Calculated properties

rhombohedral Zr$_2$TiS$_3$Se$_3$ [R3, no. 146] by r2SCAN+rVV10 → cell parameter a 6.328 Å, c-axis length 17.96 Å, density 4.507 g/cm^3, average nearest-neighbour interatomic distance 2.515 Å